DFT results

1. SnNbS$_{4}$ (space group #10): HSE06+D3(BJ) (remark: doubtful: the cell and its end members may not have kept one structure) excess enthalpy over a mechanical mixture of P-3m1 SnS$_{2}$ and P-3m1 NbS$_{2}$ 99.16 meV per atom